Simulation summary

At the PBEsol level, ordered In0.75Ga0.25N (space group Pm) (-2% biaxial strain in the (001) plane) shows an energy relative to the unstrained cell of 9.152 meV/atom and a mean in-plane stress, positive in tension of -5.010 GPa.

At the MACE-MPA-0 (machine-learned potential) level, Ga2Al2N3P (space group Pm) shows a volume of 13 Å³/atom.

According to r2SCAN, AgCuIn2 (space group P4mm) (remark: doubtful: it includes the strain energy of another functional's geometry) has an energy of formation of 0.1 eV/atom.

According to r2SCAN, ordered Sn0.25Si0.75O2 (space group P-4m2) (remark: doubtful) has a hole mass (harmonic mean over directions) of 2.341 m_e.

According to GFN1-xTB (tight binding), ordered Sn0.25Si1.25Ge0.5C (space group Pmm2) has a lowest optical phonon at the zone centre (negative if imaginary) of 69.85 cm⁻¹.

According to bond-order (force field), ordered Cd0.5Zn0.5Te (space group R3m) (+2% biaxial strain in the (0001) plane) has a lowest optical phonon at the zone centre (negative if imaginary) of 62.66 cm⁻¹.

At the PBEsol level, ordered Mg0.75Zn0.25Te (space group Cmmm) shows a volume of 25 Å³/atom.

At the r2SCAN level, ordered W0.875Mo0.125 (space group C2/m) shows a density of states within about 0.2 eV of the Fermi level of 0.428 states/eV per atom.

According to PBE+D3(BJ), Bi1 S3 (space group R3m) has a density of states within about 0.2 eV of the Fermi level of 0.546 states/eV per atom and a mean Fermi velocity of 3.960 10⁵ m/s.

At the WC level, cotunnite-type CaH2 (space group Pnma) (-0.8% biaxial strain in the (010) plane) (remark: doubtful: the result may have an error that comes from the set-up or the analysis) shows a mean electron mass of 0.73 m_e.

According to SevenNet-0 (machine-learned potential), N2 O6 Zn1 (space group Pa-3) (-1.5% biaxial strain in the (110) plane) has a volume of 12 Å³/atom.

According to PBEsol, Y6CoBr10 (space group P-1) (-3% uniaxial strain along [100], other dimensions held) has a largest spin moment on one atom of 0.128 μB, an energy relative to the unstrained cell of 4.232 meV/atom and a uniaxial stress, positive in tension of -1.446 GPa.

At the rSCAN level, F1 Hf1 N1 (space group F-43m) shows a shear modulus (Hill average) of 96.66 GPa, a Young's modulus (Hill average) of 255.4 GPa, an elastic constant C11 of 504.8 GPa, an elastic constant C12 of 104.2 GPa and an elastic constant C44 of 56.52 GPa.

At the r2SCAN level, Ba3BPO3 (space group P63/mmc) (+1% biaxial strain in the (0001) plane) shows a lowest optical phonon at the zone centre (negative if imaginary) of 45.48 cm⁻¹, a mean electronic relative permittivity of 4.690 and a long-wavelength refractive index (mean over directions) of 2.166.

At the HSE06@PBE level, a nanosheet of ordered W0.5Mo0.5Se2 shows an electron affinity of 3.2 eV.

According to PBE, molybdenum monophosphide (MoP) (space group P-6m2) (-2% biaxial strain in the (0001) plane) has a density of states within about 0.2 eV of the Fermi level of 0.377 states/eV per atom, a mean Fermi velocity of 6.384 10⁵ m/s, an energy relative to the unstrained cell of 14.03 meV/atom and a mean in-plane stress, positive in tension of -7.724 GPa.